MoSi2 (molybdenum disilicide) (space group I4/mmm), interstitial Ti diffusion / r2SCAN meta-GGA / m_Ti at the TS 0.0 μB / relaxation volume at the saddle point 26.0 Å^3 / shortest Ti-Si interatomic distance at the saddle point 2.09 Å / shortest Ti-Mo interatomic distance at the saddle point 2.44 Å